Within r2SCAN meta-GGA, YScIn₂N₄ [I4̄m2, tetragonal] (+4.5% biaxial strain in the (001) plane, other dimensions held) is found to have a strain energy Es of 53.38 meV per atom and a mean biaxial stress (tension positive) of 13.25 GPa.